Calculated properties

| compound | symmetry | system | functional | remark | result |
|---|---|---|---|---|---|
| gaseous Mo(OOH)Cl3 | - | - | PW6B95-D3(BJ)//ωB97X-D3(BJ) | the singlet is spin-contaminated, so the true gap may be twice this | energy of the singlet state with respect to the triplet state 31.1 kJ/mol |
| hydroxylated alpha-phase Al$_2$O$_3$ (0001) with 15.3 × 10¹⁴ bridging OH groups per cm² | - | N atom (in C8H24N4Ta; bonded to 2 C and Ta; accepting an H bond from O; one of 4 alike) of the adsorbed product of the step O-H* + Ta(NMe2)5 → O-Ta(NMe2)4* + HNMe2, areal coverage of 0.73 per square nanometer | r²SCAN ΔSCF on r²SCAN+rVV10 geometries | not checked against measurements; the product may have lower forms | N 1s BE shift, ref. N bonded to 2 C and Ta in gaseous Ta(NMe2)5, averaged over 5 such atoms -1.13 eV; initial-state part of the N 1s shift relative to N bonded to 2 C and Ta in gaseous Ta(NMe2)5, a mean over 5 such atoms -0.43 eV; ΔE$_{FS}$, final-state part of the N 1s CLS referenced to N bound to 2 C and Ta in gaseous Ta(N(CH3)2)5, mean of 5 such atoms -0.70 eV |
| TaB$_2$ | P6/mmm | vacancy-mediated iron diffusion, occupying the Ta lattice site, associated with a missing Ta atom | PBEsol on r²SCAN geometries | not checked against measurements; an upper bound; activation energies built on it missed their lab check | in-plane migration barrier, (001) plane 5.08 eV; upper-bound activation energy for migration in three dimensions 6.95 eV; highest saddle-point energy for solute jumps, relative to the most stable solute–vacancy pair 1.89 eV |
| gaseous MoHCl | - | name: chlorohydridomolybdenum | binary-encounter-Bethe (BEB) theory on G0W0 levels//ωB97X-D3(BJ) | not checked against measurements | total cross section for ionization by electron impact at 70 eV 10.4 Å²; total cross section for ionization by electron impact at 100 eV 9.83 Å²; total cross section for ionization by electron impact at 200 eV 7.57 Å²; total cross section for ionization by electron impact at 500 eV 4.36 Å²; total cross section for ionization by electron impact at 1000 eV 2.62 Å² |
| interstitial O near the a-HfO$_2$/a-In$_3$GaZn$_2$O$_8$ interface | - | at a depth of 5.1 Å in amorphous HfO$_2$ from interface 1, bonded to 2 Hf + 1 O for q = 0 and to 3 Hf for q = -2 | TASK | one site in one model; a metastable level in HSE06; includes a wider rearrangement of the stack; the same calculation in HSE06 missed its lab check | trap energy E$_T$ − E$_V$ for the 0/-1 transition, with respect to the a-In$_3$GaZn$_2$O$_8$ valence band 0.23 eV; trap energy E$_T$ − E$_V$ for the -1/-2 transition, with respect to the a-In$_3$GaZn$_2$O$_8$ valence band 0.27 eV |
| C on Si's site near the interface of nitrided SiO2 on the polar faces of 4H-SiC | - | 1.1 Å into the 4H-SiC from interface 2, the C face, (000-1), of 4H-SiC against nitrided SiO2, at a site bonded to 2 C + 2 N | HISS | one site in one model; the same calculation in HSE06 missed its lab check | -1/-2 CTL referenced to the 4H-SiC VBM 2.76 eV |
| a parallel bilayer of CdI2-type ZnBr2 on HfSe2 midway between AbC AbC and AbC BcA stacking | - | sites lettered from the bottom, anions in capitals, strained to a common lattice | rev-vdW-DF2 | not checked against measurements; sensitive to the choice of valence shells | bilayer energy minus that of the AbC AbC stacking sequence 18.17 meV per unit cell; distance from the top atomic plane of the lower layer to the bottom atomic plane of the upper layer 3.280 angstrom |
| baddeleyite-type HfO$_2$ | - | iron-for-hafnium substitution | DD-RSH-CAM | this method missed its lab check on levels | emission linewidth at 300 K for hole capture by the -2 charge state 0.70 eV |
| bixbyite Y$_2$O$_3$ | - | nitrogen-aluminum pair (N$_{O}$–Al$_{Y}$), charge +2, spin 1/2, on the Y site with 6 O at a mean 2.28 Å, about C1 symmetry, nucleus: O with 3 Y at 2.18 to 2.20 Å, 2.99 Å from the atom with the most spin | HSE06 | - | oxygen-17 hyperfine interaction tensor eigenvalue closest to zero -3.01 MHz; ¹⁷O principal hyperfine coupling constant (middle by magnitude) -3.07 MHz; ¹⁷O principal hyperfine coupling constant (largest in magnitude) -13.6 MHz; core contribution to the ¹⁷O Fermi contact term 2.74 MHz |
| MgO | Fm-3m | Pd on Mg's site, charge -1, spin 1/2, about D4h symmetry | PBEsol on HSE06 geometries | - | total spin population on the Mg atoms 0.01 electrons; total spin population on the O atoms 0.29 electrons; total spin population on the Pd atoms 0.70 electrons |
| the reaction CoCl2* + H* → CoCl* + HCl* on Co/Si-terminated CoSi(100) precovered with 15.4 H per nm² | - | 1.17 nm² cell | RPBE//rev-vdW-DF2 | the program warned about an electronic state; no saddle, and the path may rise further | proposed-path E$_{max}$ relative to infinitely separated product adsorbates 0.95 eV |
| a 2-atom Zn cluster on TiN(111), with a full layer of NH in the places of the next N | - | lowest form found, unreacted with the surface | r²SCAN+rVV10 | this method missed its lab check; an idealized termination | cluster binding energy per atom vs. separated adatoms on the surface (positive = bound) 0.06 eV; energy cost of splitting off one atom as an isolated adatom 0.13 eV; formation energy per atom relative to the bulk metal 1.41 eV; mean adsorption energy per atom relative to free atoms (positive = exothermic) 0.27 eV |
| clean Co(0001) | - | N atom (bonded to 3 C, and to Co of the surface) of intact adsorbed NMe3, areal coverage of 1.19 per square nanometer | r²SCAN+rVV10 | - | N–C bond length 1.47 angstrom; nitrogen–cobalt bond distance to the surface 2.19 angstrom; height h above the top non-H atom of the adsorbate-free slab 2.4 angstrom |
| SnSSe (S/Sn/Se, bottom to top) atop monolayer ZrSe$_2$, AbC AcB stacking | - | site letters run upward, cations lowercase and anions uppercase, layers constrained to equal in-plane lattice constants | r²SCAN+rVV10 | not checked against measurements | distance from the top atomic plane of the lower layer to the bottom atomic plane of the upper layer 3.054 angstrom; electrostatic potential step Δφ across the slab (vacuum above minus below) 320.3 mV; rigid-layer shear mode frequency 16.4 cm-1; rigid-layer LBM frequency 30.6 cm-1; bottom-to-top interlayer electron transfer Δn 0.47 ×10¹² cm⁻² |
| O$_2$* → 2 O* over MeCp-covered Rh(211) at a MeCp density of 1.7 nm⁻² | - | lateral cell area: 1.78 nm² | rev-vdW-DF2 | the layer has a lower arrangement that the search missed; counts from the reactant's rearranged layer; the top may be too high, as its layer is in a higher form than the reactant's | O···O distance in the TS, breaking bond 1.69 angstrom; magnitude of the imaginary vibrational wavenumber at the saddle point, slab kept rigid 399 cm-1; Bader charge on the adsorbate in the transition state (net) -0.92 e; ZPVE correction to the forward barrier height -0.03 eV |
| MoSi2 | I4/mmm | F trapped at a vacancy of Mo, F next to 1 Si | PBEsol on rescaled r²SCAN geometries | not checked against measurements | binding energy of interstitial fluorine to the vacancy excluding ZPE (positive for attraction) 4.27 eV; trapping energy of interstitial fluorine at the vacancy (positive if trapping is favourable, including r2SCAN zero-point energy) 4.28 eV |
| Si | - | bismuth–vacancy pair (E center) (V$_{Si}$–Bi$_{Si}$), charge +1, spin 1, about Cs symmetry, nucleus: Si with 4 Si at 2.35 to 2.36 Å, 5.89 Å from the atom with the most spin, mean of 2 alike | r²SCAN on HSE06 geometries | the ground state is unsure | net spin within the atom's Voronoi cell 0.015 electrons |
| β-SiC | - | iron-for-silicon substitution, defect charge +2, spin moment 2 μ$_B$, concentration 1·10²⁰ cm⁻³, neglecting scattering by free electrons and holes | r²SCAN + T-matrix and Boltzmann transport | this method missed its lab check on dopants that give free carriers; the defect's scattering is probably a little low; leaves out scattering by the defect's spin or reorientation | mean defect-induced phonon scattering rate at 2 THz 0.18 ns⁻¹; mean defect-induced phonon scattering rate at 3 THz 1.0 ns⁻¹; mean defect-induced phonon scattering rate at 4 THz 4.0 ns⁻¹; mean defect-induced phonon scattering rate at 6 THz 76 ns⁻¹; mean defect-induced phonon scattering rate at 8 THz 130 ns⁻¹; mean defect-induced phonon scattering rate at 12 THz 88 ns⁻¹ |
| Al$_2$O$_3$ on InGa$_3$Zn$_2$O$_8$ (both amorphous) | - | Al atom (bonded to 5 O at 1.79 to 2.12 Å; bonded to the added O; 2.7 Å into the amorphous Al2O3 from the interface) at interstitial O (charge 0; 2.9 Å into the amorphous Al2O3 from the interface) in a stack | HSE06 ΔSCF | atoms' shifts narrowly missed their lab check; one small model of the interface; includes a wider rearrangement of the stack; the frozen core made Al's shifts 12% off in test molecules | Al 2p binding energy shift with respect to the same atom without the defect -0.08 eV |
| ZnSe | - | vacancy-nitrogen pair (V$_{Se}$–N$_{Se}$), charge +1, Cs symmetry, local vibrational mode: the 2nd highest of 4 | r2SCAN | the structure may be metastable in r2SCAN | fractional contribution of the defect's nitrogen atom to the kinetic energy of the mode 0.92; kinetic energy fraction of the mode localized on the larger contributor of the 2 Zn neighbors at 1.97 Å from the defect N 0.04; fraction of the mode's kinetic energy on a Zn atom 1.97 Å from the defect's N atom (smaller fraction of 2 such atoms) 0.04; angle between ⟨110⟩ and the displacement of the defect N atom 0 ° |
| Al-for-Si substitution at the fluorite CoSi$_2$ Σ3 (112)[1$\bar{1}$0] STGB | - | Si substitutional site, 1.3 Å off the boundary plane, 1 solute/1.04 nm² | r2SCAN | not checked against measurements | segregation energy relative to a substitutional site in bulk CoSi$_2$ (negative = favorable segregation) -0.58 eV |
| cleavage of chlorine from surface-bound Al(CH$_2$CHCH$_2$)Cl, with Al(CH$_2$CHCH$_2$) and Cl both staying adsorbed, on NiAl(100) terminated by aluminum | - | - | RPBE//rev-vdW-DF2 | this method puts whole depositions too far uphill | ΔE$_r$ (each adsorbed species calculated separately) 0.03 eV |
| a-InGaO (In:Ga = 1:5) | - | metal with the most spin at an O vacancy (charge +1) | LAK on r²SCAN geometries | not checked against measurements; a learned potential made the glass; the isotropic part lacks core polarization; such forms are almost never the stable ones; some sites may ionize in a larger cell | a$_{iso}$(¹¹⁵In), mean of 5 In sites 3629 MHz; A$_{iso}$(¹¹⁵In) (min. of 5 sites where that metal is In) 1850 MHz; highest ¹¹⁵In Fermi contact hyperfine coupling over 5 sites where the metal in question is In 6928 MHz; A$_{iso}$ of ¹¹⁵In, 1σ scatter over 5 sites where that is In 1966 MHz |
| GaAs:Hf (F-43m, N_Hf = 3.4×10²⁰ cm⁻³, 1.56% of Ga sites) | - | periodic dopants in charge state q = 0, undoped lattice parameters from r2SCAN, w/o SOC | r2SCAN | the same calculation in HSE06 missed its lab check; dopant states pin the Fermi level, so the carrier count is an estimate | Burstein–Moss shift of the undoped host at the same electron concentration in the rigid-band approximation 0.355 eV; Drude effective mass of the dopant-free host with as many conduction electrons, modelled with rigid bands 0.104 m_0; unscreened plasma energy E$_p$ for an equal density of conduction electrons in the frozen band structure of the undoped crystal 0.477 eV |
| GaSb | F$\bar{4}$3m | Cu substituting for Ga at the Ga core of a 30° Shockley partial, Burgers vector 1/6⟨112⟩, line along ⟨110⟩, glide plane (111), core structure: glide set, with its core atoms paired along the line, one defect per 17.3 Å of line | HSE06 on r²SCAN geometries | the same calculation in r2SCAN missed its lab check in Si; an electronic state is unsure | dislocation binding energy for a Fermi level 0.1 eV above the valence band maximum, positive if attractive 0.75 eV; dislocation binding energy for a Fermi level 0.69 eV above the valence band maximum, positive if attractive -0.03 eV |
| rutile GeO$_2$ | - | osmium-for-germanium substitution, charge +1, spin 3/2, about D2h symmetry, nucleus: O with 2 Ge at 1.90 to 1.95 Å and 1 Os at 1.93 Å, 1.93 Å from the atom with the most spin, mean of 4 alike | PBEsol on HSE06 geometries | the ground state is unsure; not a gapped ground state in this method | a$_{iso}$(¹⁷O) -1.77 MHz; uniaxial hyperfine constant b of the oxygen-17 nucleus (A∥ = a + 2b) -5.83 MHz; ¹⁷O quadrupolar coupling constant C$_Q$ 6.23 MHz; net spin within the atom's Voronoi cell 0.165 electrons |
| EtSH adsorbed on Pt(111), with a quarter layer of O in fcc hollows (2×2) | - | coverage 0.94 per nm², intact | r²SCAN+rVV10 | - | shortest S(adsorbate)-Pt(surface) bond length 2.31 angstrom; closest H···O hydrogen-bonding contact, adsorbate S-H as donor 2.27 angstrom; largest change in S-C bond length on adsorption 0.011 angstrom |
| Ta(CH$_3$O)$_3$(NH)* + H* → Ta(CH$_3$O)$_2$(NH)* + CH$_3$OH* on the N-terminated ε-TaN(10$\bar{1}$1) surface | - | - | RPBE//rev-vdW-DF2 | this method puts whole depositions too far uphill | ΔE$_r$ (each adsorbed species calculated separately) 0.52 eV |
| Ta2Si | I4/mcm | free-standing 0.85 nm diameter [001] nanowire, 18 atoms per repeat, as Ta12Si6, 300 K, current along the wire | RPBE on rescaled r²SCAN geometries | not checked against measurements; functionals differ widely on its moments | Sharvin conductance 2.78 G₀; Sharvin conductance per unit cross section G$_{Sh}$/A 0.371 ×10¹⁵ S/m²; conductance per unit cross section relative to bulk in the ballistic limit 0.747; conductivity normalised by its bulk value at the same constant τ 0.370; relative contribution of the majority spin channel to the total ballistic conductance 35 % |
| 2H-phase MoS$_2$ (P63/mmc) with 1.56% As-for-S substitution (dopant concentration 5.8×10²⁰ cm⁻³) | - | layered bulk crystal, periodic neutral dopants, pristine r2SCAN+rVV10 cell, no SOC | LAK on r²SCAN+rVV10 geometries | the same calculation in HSE06 missed its lab check | optical (conductivity) effective mass of holes 0.874 m_0; bare free-carrier plasmon energy 0.954 eV |
| CO adsorbed on GaN(0001) with 3/4 ML F (three F per four top Ga atoms) | - | molecular adsorbate, areal density 0.95 nm⁻² | r²SCAN+rVV10 | not checked against measurements; the slab has an unscreened polarization field | E$_{ad}$ (negative values indicate attraction to the surface) -0.99 eV |
| ruthenium (0001) bearing a complete H adlayer in the fcc positions | - | N atom (in C8H22N2Si; bonded to H, C and Si) of reacted SiH2(NHtBu)2 (turned into C8H23N2Si (with H from the slab, on Ru)), areal coverage of 0.63 per square nanometer | r²SCAN ΔSCF on r²SCAN+rVV10 geometries | not checked against measurements; other products may be lower | core-level N 1s binding-energy shift (relative to N bonded to H, C and Si in gaseous SiH2(NHtBu)2, after adding the adsorbate-free surface's work function) -0.05 eV; initial-state part of the N 1s shift (relative to N bonded to H, C and Si in gaseous SiH2(NHtBu)2, after adding the adsorbate-free surface's work function) 1.85 eV; final-state (screening) part of the N 1s shift (relative to N bonded to H, C and Si in gaseous SiH2(NHtBu)2, after adding the adsorbate-free surface's work function) -1.90 eV |